First-principles data

Q: What does harmonic transition-state theory on optB88-vdW//rev-vdW-DF2 give for decomposition of adsorbed Mo(CO)(NO) to adsorbed Mo(NO) and adsorbed CO on the Mo(111) surface (remark: the same calculation in rev-vdW-DF2 missed its lab check on barriers)?
A: The log10 of the forward rate constant in s⁻¹ at 200 °C is 6.9, the log10 of the forward rate constant in s⁻¹ at 300 °C is 8.0, the log10 of the forward rate constant in s⁻¹ at 400 °C is 8.7 and the 300 °C reverse rate constant per site at unit coverages, log10(k/s⁻¹) is 9.7.

Task: estimate the harmonic transition-state theory on RPBE//rev-vdW-DF2 result for the reaction RuO4* → RuO3* + O* on Ru(10-11) (remark: it probably has a faster way to split).
Answer: log10 of the forward rate constant in s⁻¹ at 200 °C 11.9, log10 of the forward rate constant in s⁻¹ at 300 °C 12.0, log10 of the forward rate constant in s⁻¹ at 400 °C 12.1, 300 °C reverse rate constant per site at unit coverages, log10(k/s⁻¹) 9.3 and log10 of the reaction probability per incident gas molecule at 300 °C 0.0